We ran r2SCAN-D4//ωB97X-D3(BJ) on gaseous Ru(OH)2 (name: dihydroxoruthenium) and found that its quintet-to-triplet electronic energy change is 0.58 eV.
When gaseous Nb(OH) (name: hydroxoniobium) is calculated with B2GP-PLYP-D3(BJ)//ωB97X-D3(BJ) (remark: the triplet is spin-contaminated, so the true gap may differ much), the quintet-to-triplet electronic energy change is 0.41 eV.
We ran r2SCAN-D4//ωB97X-D3(BJ) on gaseous Ru(NMe2)⁺ (quintet, cation of: (dimethylamido)ruthenium) (remark: the triplet is spin-contaminated, so the true gap may differ much; a ground state's spin is unsure) and found that its quintet-to-triplet electronic energy change is 0.04 eV.
When gaseous Nb(OEt) (name: ethoxoniobium) is calculated with r2SCAN-D4//ωB97X-D3(BJ) (remark: the triplet is spin-contaminated, so the true gap may differ much), the quintet-to-triplet electronic energy change is 0.64 eV.
When gaseous V(NH2)2⁻ (quintet, anion of: diamidovanadium) is calculated with ωB97M-V//ωB97X-D3(BJ) (remark: the triplet is spin-contaminated, so the true gap may differ much; a ground state's spin is unsure; the ion may have a lower form), the quintet-to-triplet electronic energy change is -0.06 eV.
When gaseous OsF4 (name: osmium tetrafluoride) is calculated with r2SCAN-D4//ωB97X-D3(BJ) (remark: a ground state's spin is unsure), the quintet-to-triplet electronic energy change is -0.07 eV.
We ran r2SCAN-D4//ωB97X-D3(BJ) on gaseous WCl2 (name: tungsten dichloride) (remark: a ground state's spin is unsure) and found that its quintet-to-triplet electronic energy change is 0.61 eV.
When gaseous V(SH)2⁻ (quintet, anion of: bis(sulfanyl)vanadium) is calculated with ωB97M-V//ωB97X-D3(BJ) (remark: the triplet is spin-contaminated, so the true gap may differ much), the quintet-to-triplet electronic energy change is 0.30 eV.
When gaseous CoCl2(NH2) (name: amidodichlorocobalt) is calculated with PBE0-D3(BJ)//ωB97X-D3(BJ) (remark: the triplet is spin-contaminated, so the true gap may differ much), the quintet-to-triplet electronic energy change is 0.37 eV.
We ran PBE0-D3(BJ)//ωB97X-D3(BJ) on gaseous RuCl2(OH)⁻ (quintet, anion of: dichloro(hydroxo)ruthenium) and found that its quintet-to-triplet electronic energy change is 0.28 eV.
We ran B2GP-PLYP-D3(BJ)//ωB97X-D3(BJ) on gaseous RuF⁻ (quintet, anion of: ruthenium monofluoride) (remark: the triplet is spin-contaminated, so the true gap may differ much) and found that its quintet-to-triplet electronic energy change is 0.47 eV.
We ran B2GP-PLYP-D3(BJ)//ωB97X-D3(BJ) on gaseous CoCl2(PH3)⁺ (quintet, cation of: dichloro(phosphine)cobalt) (remark: a ground state's spin is unsure) and found that its quintet-to-triplet electronic energy change is 0.17 eV.
When gaseous Mo(EtCp)H2⁻ (quintet, anion of: (ethylcyclopentadienyl)dihydridomolybdenum) is calculated with r2SCAN-D4//ωB97X-D3(BJ) (remark: a ground state's spin is unsure), the quintet-to-triplet electronic energy change is 0.20 eV.
When gaseous RuMe⁺ (quintet, cation of: methylruthenium) is calculated with ωB97M-V//ωB97X-D3(BJ) (remark: a ground state's spin is unsure), the quintet-to-triplet electronic energy change is -0.01 eV.
We ran ωB97M-V//ωB97X-D3(BJ) on gaseous NbF (name: niobium monofluoride) (remark: the triplet is spin-contaminated, so the true gap may differ much) and found that its quintet-to-triplet electronic energy change is 0.47 eV.
When gaseous V(NEtMe)2⁻ (quintet, anion of: bis(ethylmethylamido)vanadium) is calculated with PBE0-D3(BJ)//ωB97X-D3(BJ) (remark: the triplet is spin-contaminated, so the true gap may differ much), the quintet-to-triplet electronic energy change is 0.45 eV.